* NbW4MoC6 (P-6m2, hexagonal), -3% (0001) biaxial strain: PET-MAD-S 1.6 (machine-learned potential) energy relative to the unstrained cell 40.06 meV/atom, mean in-plane stress, positive in tension -20.62 GPa
* HfZrTiN3 (P3m1, trigonal), (0001) plane strained biaxially by +1.6%, remaining dimensions unchanged: MACE-MPA-0 (machine-learned potential) energy relative to the unstrained cell 10.34 meV/atom, mean in-plane stress, positive in tension 8.918 GPa
* GaAlPAs (R3m, rhombohedral), +1% (11-20) biaxial strain: PET-OMAD-S (machine-learned potential) energy relative to the unstrained cell 2.062 meV/atom, mean in-plane stress, positive in tension 1.495 GPa
* MgZnO2 (P3m1), +1% biaxial strain in the (0001) plane: PBE+D3(BJ) energy relative to the unstrained cell 1.398 meV/atom, mean in-plane stress, positive in tension 1.859 GPa
* VAlO3 (R-3, rhombohedral), -1.5% (0001) biaxial strain: MACE-MPA-0 (machine-learned potential) energy relative to the unstrained cell 5.535 meV/atom, mean in-plane stress, positive in tension -6.177 GPa
* spinel Sc2MnSe4, -1.5% [001] uniaxial strain: SevenNet-l3i5 (machine-learned potential) energy relative to the unstrained cell 0.629 meV/atom, uniaxial stress, positive in tension -0.527 GPa
* Mn3Co4 (R-3m), -2% biaxial strain in the (0001) plane: PET-OMat-S (machine-learned potential) energy relative to the unstrained cell 16.53 meV/atom, mean in-plane stress, positive in tension -14.45 GPa
* clinoenstatite (MgSiO3) (P21/c), +1.6% biaxial strain in the (010) plane, other dimensions held: PBEsol energy relative to the unstrained cell 4.550 meV/atom, mean in-plane stress, positive in tension 4.132 GPa
* NaTa3O8 (Pmmn, orthorhombic), -2.4% [010] uniaxial strain: PBEsol energy relative to the unstrained cell 3.185 meV/atom, uniaxial stress, positive in tension -2.861 GPa
* WMoS3Se (P3m1), -1.5% biaxial strain in the (0001) plane: PBE+D3(BJ) energy relative to the unstrained cell 7.443 meV/atom, mean in-plane stress, positive in tension -4.383 GPa
* InGaSe2, atomically thin sheet, uniaxially strained by +1.6% along a shortest lattice vector: PBEsol energy relative to the unstrained cell 1.392 meV/atom, uniaxial stress, positive in tension 0.906 N/m
* Ga3AlO6 (R3, rhombohedral), (0001) plane strained biaxially by +3%, remaining dimensions unchanged: PET-OMAD-S (machine-learned potential) energy relative to the unstrained cell 27.13 meV/atom, mean in-plane stress, positive in tension 14.43 GPa